{"formula": "In2Te5(II)", "sg": "C2/c", "case": "interstitial H", "xc": "r2SCAN+rVV10, against HSE06's band edges", "defect's deepest level, from the nearer band edge [eV]": 0.46, "defect's donor level, below the conduction-band bottom [eV]": 0.46, "defect's acceptor level, above the valence-band top [eV]": 0.90, "formation energy of interstitial H⁺ at the valence-band top [eV]": 0.67}
{"formula": "trigonal Ag3BiSe3", "sg": "P-31m", "xc": "r2SCAN+rVV10", "volume [Å³ per atom]": 24.0}
{"formula": "rhombohedral Na4Ge2Si3O12", "sg": "R-3c", "xc": "r2SCAN", "volume [Å³ per atom]": 11.0}
{"formula": "orthorhombic MgSn2O3", "sg": "Pnma", "xc": "the study of doping limits (r2SCAN, against HSE06's band edges)", "n-type doping limit below the conduction-band bottom [eV]": 0.42, "p-type doping limit above the valence-band top [eV]": -0.11}
{"formula": "delafossite CoPtO2", "xc": "r2SCAN", "shear modulus [GPa]": 118, "Young's modulus [GPa]": 308}
{"formula": "trigonal LiSnSbSe3(10-13) slab", "sg": "P3m1", "xc": "r2SCAN+rVV10", "surface energy [J/m²]": 0.35}
{"formula": "CaZnGe", "sg": "P63/mmc", "case": "(10-12) surface", "xc": "r2SCAN", "surface energy [J/m²]": 0.99}
{"formula": "MgBeSe2", "sg": "I-42d", "xc": "HSE06", "magnetic moment [μB per atom]": 0.00}
{"formula": "hexagonal EuAg4Ga", "sg": "P-6m2", "xc": "r2SCAN", "calculated band gap [eV]": 0.00}
{"formula": "Sr2BiV3O11", "sg": "P-1", "xc": "r2SCAN", "bulk modulus [GPa]": 70}
{"formula": "trigonal LaAl2Ge2(10-11) slab", "sg": "P-3m1", "xc": "r2SCAN+rVV10", "surface energy [J/m²]": 0.89}
{"formula": "orthorhombic LiBiSiO4", "sg": "Pnma", "case": "neutral point defect Va_{Si}", "xc": "r2SCAN", "change of the net moment by a vacancy [μB]": 2}
{"formula": "monoclinic Ag2ZnSiO4", "sg": "Pc", "xc": "DD-r2SCANH with spin-orbit coupling", "calculated band gap [eV]": 3.19}
{"formula": "hexagonal NaGaSiO4", "sg": "P6_3", "xc": "DD-r2SCANH with spin-orbit coupling", "calculated band gap [eV]": 8.28}
{"formula": "orthorhombic Mn5Ge", "sg": "Amm2", "xc": "r2SCAN", "bulk modulus [GPa]": 81}
{"formula": "cubic Ba4ZrAs4", "sg": "P-43n", "xc": "r2SCAN+rVV10", "volume [Å³ per atom]": 35.1}
{"formula": "TiGeSi", "sg": "C2/c", "case": "(11-1) surface", "xc": "LDA", "work function [eV]": 4.61}
{"formula": "cubic Eu3HgO(100) slab", "sg": "Pm-3m", "xc": "r2SCAN", "remark": "on the Eu2O side of (100), N next to Eu, H to O", "barrier to splitting adsorbed NH3 in r2SCAN [eV]": 0.80, "barrier to splitting gaseous NH3 in r2SCAN [eV]": 0.24, "energy of NH3's fragments side by side in r2SCAN [eV]": 0.18, "transition-state energy for splitting NH3 in r2SCAN [eV]": 0.244}
{"formula": "triclinic Lu4Ti3O12", "sg": "P-1", "xc": "the study of doping limits (r2SCAN, against HSE06's band edges)", "p-type doping limit above the valence-band top [eV]": 1.75, "n-type doping limit below the conduction-band bottom [eV]": 0.33}
{"formula": "tetragonal AgHg2GaSe4", "sg": "I-42m", "xc": "r2SCAN+rVV10", "density [g/cm³]": 6.96, "energy above competing phases [meV/atom]": 14, "cohesive energy [eV/atom]": 2.68}
{"formula": "monoclinic SrTbF5", "sg": "C2/c", "xc": "r2SCAN", "remark": "4f levels left out", "calculated band gap [eV]": 8.02}
{"formula": "Ta2AlC MAX phase(0001) slab", "xc": "r2SCAN", "surface energy [J/m²]": 2.56}
{"formula": "orthorhombic TaW2Si6", "sg": "C222", "xc": "r2SCAN", "magnetic moment [μB per atom]": 0.00}
{"formula": "Mg2ZnO3", "sg": "P-3m1", "case": "interstitial C", "xc": "r2SCAN, against HSE06's band edges", "defect's donor level, below the conduction-band bottom [eV]": 2.41, "defect's acceptor level, above the valence-band top [eV]": 3.97, "defect's deepest level, from the nearer band edge [eV]": 2.41}